Simulation summary

Crystal & Symmetry & System & Theory & Remark & Result \\
\hline
CsMg2Zn2As3 & P-4m2 & - & r²SCAN+D4 & - & computed max. energy gap near E$_F$ 1.343 eV; computed energy separation between the highest filled and lowest empty states 1.343 eV \\
NaCsGeF$_6$ & C2, monoclinic & - & DFT (PBEsol) & - & threshold energy for strong absorption (10 per micrometer) 7.053 eV; reflectance at 589 nm 3.059 %; n(589 nm) 1.424; absorption index k at 589 nm 0.000; n(193 nm) 1.620; absorption index k at 193 nm 0.009 \\
W-Ag compound W$_4$Ag & I4/m, tetragonal & - & BEEF-vdW & - & DOS within ~0.4 eV of E$_F$ 0.836 states/eV per atom \\
Zn$_2$Hg$_2$SeTe$_3$ & P$\bar{4}$m2, tetragonal & Sb$_{Zn}$ center, site fraction 1/8 & r2SCAN meta-GGA & - & computed max. energy gap near E$_F$ 0.375 eV; computed energy separation between the highest filled and lowest empty states 0.000 eV \\
silver indium gallium sulfide Ag$_2$InGaS$_4$ & C2/m, monoclinic & - & r2SCAN meta-GGA & - & atomic volume 22.2 Å³/atom \\
barium platinum tin germanide Ba$_2$Pt$_6$SnGe & C2/m, monoclinic & Vac$_{Ba}^{0}$ center, vs. pure elements, 30 atoms/cell & PET-OMAD-S (machine-learned potential) & - & defect formation enthalpy ΔH$_f$ 4.34 eV \\
scandium iron arsenide ScFe$_4$As$_2$ & P4$_2$/mnm, tetragonal & (001) facet, 9.3 Å thick film & r2SCAN meta-GGA & doubtful: it includes the strain energy of another functional's geometry & γ$_{surf}$ 1.35 J/m^2 \\
Rh-Pt compound Rh$_5$Pt$_2$ & I4/mmm, tetragonal & Vac$_{Rh}^{0}$ center (site 1 of 3), 35-atom host supercell, Rh-rich regime & HSE06 hybrid DFT & doubtful: it includes the strain energy of another functional's geometry & defect formation enthalpy ΔH$_f$ 2.09 eV \\
copper cadmium indium oxide CuCd$_6$InO$_8$ & P$\bar{4}$2m, tetragonal & Vac$_{O}^{0}$ center (next to 3 Cd and 1 In), 32-site supercell & r2SCAN meta-GGA & - & average nearest-neighbor outward relaxation at the defect site -0.236 Å; maximum host-atom displacement 0.259 Å \\
SrHf14Si9 & P1 & far pair & SevenNet-l3i5 (machine-learned potential) & - & pair binding energy (negative = bound) 0.902 eV \\
Ca-La-Zn-Ga compound Ca$_2$LaZn$_2$Ga$_2$ & R$\bar{3}$m, rhombohedral & - & MACE-MPA-0 (machine-learned potential) & - & formation energy from the elements -0.42 eV per atom \\
GeAs2Te4 & R-3m & Ru substituting for Ge, 1 in 4 & TPSSh & doubtful & computed max. energy gap near E$_F$ 0.565 eV; computed energy separation between the highest filled and lowest empty states 0.565 eV \\
zirconium tin platinum selenide ZrSn$_2$PtSe$_8$ & C2, monoclinic & freestanding sheet, layer number N = 1 & HSE06 hybrid DFT & - & computed E$_g$ (direct) 1.449 eV; directional harmonic mean hole mass ⟨1/m$_h$*⟩⁻¹ 0.343 m₀ \\
Hf$_2$S$_3$Se & P2$_1$/m, monoclinic & freestanding sheet, 2-layer & HSE06+D3 & - & computed E$_g$ (direct) 1.702 eV \\
Ru-Co compound Ru$_3$Co$_5$ & Cmm2, orthorhombic & Vac$_{Co}^{0}$ center (next to 6 Co and 6 Ru), 32-atom host supercell, Ru-rich regime & OFR2 & doubtful: it includes the strain energy of another functional's geometry & defect formation enthalpy ΔH$_f$ 2.17 eV \\
TiPt4Se5Te5 & P3m1 & S substituting for Te (site 2 of 5), 1 in 15 & r2SCAN meta-GGA & doubtful: it includes the strain energy of another functional's geometry & substitutional energy -0.11 eV \\
zinc aluminum oxide ZnAl$_4$O$_7$ & C2/c, monoclinic & Zn$_{Al}^{0}$ center (site 2 of 2), 48-site supercell & DFT-LDA & - & net spin magnetic moment per cell 1 μB; maximum local spin moment 0.568 μB \\
cesium vanadium selenide CsVSe$_2$ & C2/c, monoclinic & (100) facet, 10.5 Å thick film & r2SCAN meta-GGA & - & γ$_{surf}$ 0.20 J/m^2 \\
samarium chromium molybdenum oxide Sm$_2$CrMoO$_8$ & I$\bar{4}$m2, tetragonal & - & MACE-MPA-0 (machine-learned potential) & - & Debye characteristic temperature from elastic data 345.8 K \\
Mn-Ir-Al compound MnIr$_3$Al$_2$ & P4/mmm, tetragonal & Sn$_{Al}$ center, site fraction 1/8 & PBEsol+DMFT & - & maximum long-time d-shell magnetic moment in the paramagnetic phase 3.893 μB; maximum short-time (τ = 0) d-shell moment 4.003 μB \\
Ir-Ni compound IrNi$_2$ & I4/mmm, tetragonal & Pt$_{Ni}$ center, site fraction 1/18 & HSE06 hybrid DFT & - & DOS within ~0.4 eV of E$_F$ 0.920 states/eV per atom \\
Mn-Pt compound MnPt$_8$ & I4/mmm, tetragonal & Ni$_{Pt}$ center (next to 1 Mn and 11 Pt), site fraction 1/24 & r2SCAN meta-GGA & doubtful & net spin magnetic moment per cell 16.9 μB \\
Pb4S3Se & Cmmm & neutral Pb vacancy (site 2 of 4), 32-atom cell, from the pure elements & HSE06 hybrid DFT & doubtful: it includes the strain energy of another functional's geometry & defect formation enthalpy ΔH$_f$ 2.87 eV \\
Pd3AuSb8 & R-3 & (0001) surface, 11.3 Å film & mBEEF & - & work function 4.60 eV \\